## Co-Pt-Cu compound Co₃PtCu₃ [R3m], (11-20) surface plane, 6.4 Å film
AM05 results
net spin moment: 0.79 μB per atom